Computed values

Within HSEsol, BaAg2GeTe4 in I222 is found to have a net spin moment of 0.00 μB per atom.

bismuth scandium oxide in C2/c was studied in r2SCANh, where its enthalpy of formation equals -2.54 eV/atom.

Within DFT-r2SCAN, the zirconium lead oxide Zr$_5$Pb$_3$O in P6$_3$/mcm is found to have a volumetric mass density of 9.84 g cm⁻³, a decomposition energy ΔE$_d$ (compound minus competing phases) of 39 meV atom⁻¹, a cohesive energy of 5.32 eV/atom and a density of states at the Fermi energy of 0.60 per eV per atom.

Within DFT-r2SCAN, the (111) facet of Nb$_3$Ir intermetallic in Pm$\bar{3}$n is found to have a work function of 3.81 eV.

Within phonons at Γ and the response to a field (r2SCAN+rVV10), ZnInPS in R3m is found to have a low-frequency dielectric constant used as input to AMSET of 10.9 and a polar phonon effective energy ħω_eff of 38 meV.

Within r2SCAN+U, the nickel vanadium oxide Ni$_2$V$_4$O$_9$ in Cc is found to have an atomic volume of 9.9 Å^3/atom.

the potassium lithium cadmium telluride KLiCdTe$_2$ in I$\bar{4}$m2 was studied in r2SCAN+rVV10, where its enthalpy of formation equals -0.99 eV/atom.

TmCo4B in P6/mmm was studied in DFT-r2SCAN (remark: 4f moments left out; the magnetic order is undecided), where its net spin moment equals 0.75 μB per atom.

The (11$\bar{2}$2) facet of AlB2-type zirconium boride in P6/mmm was studied in DFT-r2SCAN, where its surface energy γ equals 3.07 J/m2.

Within DFT-r2SCAN, zircon-type yttrium orthoarsenate in I4$_1$/amd is found to have a lattice contribution to the thermal conductivity along a at 300 K (Boltzmann transport, r2SCAN functional) of 11.11 W/mK, a phonon thermal conductivity along b at 300 K from r²SCAN Boltzmann transport calculations of 11.11 W/mK, a lattice contribution to the c-axis thermal conductivity at 300 K from Boltzmann transport theory at the r2SCAN level of 17.98 W/mK, a MFP below which phonons contribute 50% of κ$_{lat}$ at 300 K (r²SCAN, BTE) of 36.9 nm, an average lattice thermal conductivity κ$_L$ at 300 K without isotope scattering (Boltzmann transport equation, r2SCAN) of 13.41 W/mK and a proportion of heat-carrying phonon scattering due to four-phonon interactions in an r2SCAN BTE calculation at 300 K of 5.6 %.

hcp osmium was studied in time-dependent r2SCAN, where its energy of the dominant peak in the electron energy-loss spectrum from time-dependent DFT equals 31.8 eV.

Within Boltzmann equation in r2SCAN, with Ti's mass set to 300, Sc2TiO5 in Cmc21 (temperature: 300, mass of: Ti, mass: 300.0) is found to have a wave-like tunneling fraction of the lattice thermal conductivity at 300 K from the Boltzmann transport equation in r2SCAN with the mass of one element altered of 6.97 %, a four-phonon contribution to the total scattering rate of heat-carrying phonons at 300 K with one element's mass modified (BTE, r2SCAN) of 9.8 %, a mean free path above which phonons carry half of the heat at 300 K (Boltzmann transport equation, r²SCAN, altered mass for one element) of 61.5 nm, a κ$_L$ along a at 300 K (BTE, r2SCAN, one element's mass modified) of 8.87 W/mK, a κ$_l$,b (300 K, BTE, r2SCAN, mass substitution on one element) of 5.06 W/mK and a r²SCAN Boltzmann transport lattice thermal conductivity κ$_{lat}$ along c at 300 K with an artificial mass for one element of 6.24 W/mK.

The (100) facet of Cr$_8$Re intermetallic in I4/mmm was studied in DFT-r2SCAN, where its surface energy γ equals 2.40 J/m2.

Within r2SCAN+U, MnTiO3 in Pnma is found to have an enthalpy of formation of -2.79 eV/atom. Measurements on MnTiO3 (R-3) find a formation enthalpy of -1355.6 kJ/mol (298 K).

Within DFT-r2SCAN, the (11-21) surface of Al(IO3)3 in P63 is found to have a surface energy γ of 0.65 J/m2.

Within DFT-r2SCAN, B2 TaMo is found to have a shear modulus G of 80 GPa and an E of 217 GPa.

Within DFT-HSE06, the cerium vanadium oxide CeV$_2$O$_5$ in Cmcm is found to have a computed energy band gap of 1.25 eV.

Sr4Cu2O7 in Cmmm was studied in DFT-r2SCAN, where its optical dielectric constant calculated with r2SCAN equals 3.97.

Within r2SCAN+rVV10, the (111) facet of bixbyite scandium(III) oxide is found to have a surface energy γ of 1.32 J/m2.

The (210) facet of aluminium antimonide in F$\bar{4}$3m was studied in DFT-r2SCAN, where its surface energy γ equals 0.87 J/m2.

Within DFT-r2SCAN, Ti$_4$SiC$_2$ in Cmcm is found to have an a* − b* of 0.8.

the calcium molybdenum oxide Ca$_2$Mo$_3$O$_8$ in P$\bar{1}$ was studied in r2SCAN+U, where its volumetric mass density equals 4.72 g cm⁻³ and its decomposition energy ΔE$_d$ (compound minus competing phases) equals 46 meV atom⁻¹.

Within DFT-r2SCAN, the (11$\bar{1}$) facet of vanadium carbide V$_5$C$_2$ in P$\bar{1}$ is found to have a work function of 3.84 eV.

ordered BaSe$_{0.75}$S$_{0.25}$ in I4/mmm was studied in r2SCAN+rVV10, where its enthalpy of formation equals -2.40 eV/atom.